At the PBEsol level, FeCoNi [Imm2, orthorhombic] (uniaxially strained by +0.5% along [010]) shows a density of electronic states g(E) within roughly 0.2 eV on either side of the Fermi level of 1.121 states/eV per atom, a ⟨v_F⟩ of 2.492 10⁵ m/s, a spin polarisation in the vicinity of the Fermi level of -66.23 %, a maximum local spin moment of 2.510 μB, a ΔE vs. the undeformed cell of 0.135 meV atom⁻¹ and a σ (uniaxial, tension positive) of 0.769 GPa.
At the PBEsol level, GaAlNSb [P3m1, trigonal] (remark: doubtful) shows a density of electronic states g(E) within roughly 0.2 eV on either side of the Fermi level of 0.288 states/eV per atom and a ⟨v_F⟩ of 7.693 10⁵ m/s.
At the LDA level, TiTaAl4 [Amm2] shows a density of electronic states g(E) within roughly 0.2 eV on either side of the Fermi level of 0.589 states/eV per atom.
According to WC, TiAlC2 [P4/mmm, tetragonal] has a density of electronic states g(E) within roughly 0.2 eV on either side of the Fermi level of 0.520 states/eV per atom and a ⟨v_F⟩ of 4.266 10⁵ m/s.
At the revPBE level, Cu2AsF [P-4m2, tetragonal] shows a density of electronic states g(E) within roughly 0.2 eV on either side of the Fermi level of 0.268 states/eV per atom, a ⟨v_F⟩ of 6.343 10⁵ m/s, a stiffness matrix element C11 of 54.66 GPa, a stiffness matrix element C12 of 40.43 GPa, a stiffness matrix element C13 of 63.12 GPa and a stiffness matrix element C33 of 163.8 GPa.
At the LDA level, LiCdIn2 [F-43m, cubic] (in the LiMgIn2 lattice) (remark: doubtful) shows a density of electronic states g(E) within roughly 0.2 eV on either side of the Fermi level of 0.461 states/eV per atom and a ⟨v_F⟩ of 10.02 10⁵ m/s.
According to revPBE+D3(BJ), PbSnBi2 [R3m] (at 2 GPa) (remark: doubtful: it relaxed to a cell whose proportions differ from the given one's by over 8%) has a density of electronic states g(E) within roughly 0.2 eV on either side of the Fermi level of 0.615 states/eV per atom and a ⟨v_F⟩ of 8.723 10⁵ m/s.
According to r2SCAN, LuMn2Si2 [I4/mmm, tetragonal] has a density of electronic states g(E) within roughly 0.2 eV on either side of the Fermi level of 0.535 states/eV per atom, a spin polarisation in the vicinity of the Fermi level of -28.48 % and a maximum local spin moment of 2.425 μB.
At the vdW-DF-C09 level, InGaAsSb [R3m, rhombohedral] (in the InAlAsSb lattice) shows a density of electronic states g(E) within roughly 0.2 eV on either side of the Fermi level of 0.104 states/eV per atom.
According to PBE+D3(BJ), Pt2SSe3 [P3m1, trigonal] (+2.4% [11-20] uniaxial strain, lateral dimensions fixed) (remark: doubtful) has a density of electronic states g(E) within roughly 0.2 eV on either side of the Fermi level of 0.206 states/eV per atom.
According to PBE, Fe2Co2N [P4/mmm, tetragonal] (biaxially strained by -1.2% in the (001) plane) has a density of electronic states g(E) within roughly 0.2 eV on either side of the Fermi level of 0.925 states/eV per atom, a maximum local spin moment of 2.306 μB, a ΔE vs. the undeformed cell of 4.035 meV atom⁻¹ and a mean in-plane stress (negative in compression) of -5.165 GPa.
At the PBEsol level, CaLaNi2O6 [Fm-3m, cubic] (remark: doubtful) shows a density of electronic states g(E) within roughly 0.2 eV on either side of the Fermi level of 0.749 states/eV per atom and a spin polarisation in the vicinity of the Fermi level of -48.32 %.
According to SCAN, LuY [P-6m2, hexagonal] has a density of electronic states g(E) within roughly 0.2 eV on either side of the Fermi level of 1.591 states/eV per atom and a ⟨v_F⟩ of 3.308 10⁵ m/s.
According to WC, GeSi4C4Sn [P3m1, trigonal] has a density of electronic states g(E) within roughly 0.2 eV on either side of the Fermi level of 0.132 states/eV per atom.
At the revPBE level, LiCuPbN2 [P-4m2] (at 4 GPa) (remark: doubtful) shows a density of electronic states g(E) within roughly 0.2 eV on either side of the Fermi level of 0.135 states/eV per atom.
At the PBE level, HfTi3C3N [R3m, rhombohedral] shows a density of electronic states g(E) within roughly 0.2 eV on either side of the Fermi level of 0.176 states/eV per atom.
According to PBE, SrFeSiO2 [P4/mmm, tetragonal] has a density of electronic states g(E) within roughly 0.2 eV on either side of the Fermi level of 0.483 states/eV per atom, a spin polarisation in the vicinity of the Fermi level of -21.29 % and a maximum local spin moment of 2.518 μB.
At the PBE level, Ta2AsP [Imm2, orthorhombic] (+2.25% [100] uniaxial strain, lateral dimensions fixed) (remark: doubtful) shows a density of electronic states g(E) within roughly 0.2 eV on either side of the Fermi level of 0.142 states/eV per atom.
At the PBEsol level, niobium mononitride [P63mc, hexagonal] shows a density of electronic states g(E) within roughly 0.2 eV on either side of the Fermi level of 0.299 states/eV per atom and a ⟨v_F⟩ of 3.265 10⁵ m/s.
According to PBE, La3Si2 [P4/mbm] (-1.5% biaxial strain in the (110) plane) has a density of electronic states g(E) within roughly 0.2 eV on either side of the Fermi level of 1.088 states/eV per atom, a ΔE vs. the undeformed cell of 2.786 meV atom⁻¹ and a mean in-plane stress (negative in compression) of -1.203 GPa.
According to PBEsol, CaAl2Pb2 [P-3m1] has a density of electronic states g(E) within roughly 0.2 eV on either side of the Fermi level of 0.199 states/eV per atom, a ħω_p (directional average) of 2.834 eV, an in-plane Drude plasma frequency of 3.158 eV, a product of resistivity and electron mean free path, averaged over directions of 42.04 10⁻¹⁶ Ω m², a (ρλ)_ab of 34.74 10⁻¹⁶ Ω m² and a product of resistivity and electron mean free path along the c direction of 72.45 10⁻¹⁶ Ω m².
According to PBE+rVV10L, a nanosheet of SbNbSe4 has a density of electronic states g(E) within roughly 0.2 eV on either side of the Fermi level of 0.207 states/eV per atom.
According to BLYP, IrCu [R-3m, rhombohedral] has a density of electronic states g(E) within roughly 0.2 eV on either side of the Fermi level of 1.167 states/eV per atom and a ⟨v_F⟩ of 3.753 10⁵ m/s.
At the optB88-vdW level, TaTiRu2Rh2Co2 [Pmmm] (+2.4% biaxial strain in the (001) plane) shows a density of electronic states g(E) within roughly 0.2 eV on either side of the Fermi level of 1.023 states/eV per atom.